First-principles data

PBEsol+DMFT at 600 K, paramagnetic run on CoNa2S2 (Ibam) finished: largest equal-time local moment along one axis in DMFT = 2.79 μ_B, largest persistent on-site moment along one axis in the paramagnetic DMFT solution = 2.7 μ_B, DMFT band gap in the paramagnetic phase = 1.9 eV
DFT-r2SCAN run on Gd3Ir7B2 (R-3m) finished: V/N = 15.8 Å^3/atom
an optimally tuned hybrid with spin-orbit coupling run on BaO6Pa2 (P-3m1) finished: calculated bandgap energy = 5.21 eV
r2SCAN+rVV10 run on AgTe4Tl4Y (P2_1/m) finished: net spin moment = 0.00 μB per atom
r2SCAN+D3 run on Br2CTi2 (R-3m) finished: V/N = 17.1 Å^3/atom
DFT-r2SCAN run on perovskite-type BLuRh3 finished: maximum magnetic moment on an individual atom = 0.15 μ_B, Js = 0.07 T, modulus of the electron spin polarization P(EF) = 7 %, lowest energy among non-FM spin configurations, referenced to FM = 2 meV per magnetic atom
DFT-HSE06 run on BaP4 (P42/nmc) finished: calculated bandgap energy = 1.96 eV
DFT-PBEsol run on BaBi2O4 (C2/m) finished: crystallographic density Dx = 7.09 g/cm3